According to r2SCAN ΔSCF, the carbon-vacancy pair (C_As–v_As) in GaAs (charge 0, atom: As with 4 Ga at 2.41 to 2.48 Å, 4.0 Å from the defect) (remark: such values missed their lab check; one k-point can split like atoms by about 0.3 eV) has an As 3d core-level binding energy shift from the defect-free crystal of 0.15 eV, an initial-state As 3d binding-energy shift with respect to the pristine crystal of 0.17 eV and a final-state contribution to the As 3d core-level shift relative to the perfect crystal of -0.02 eV.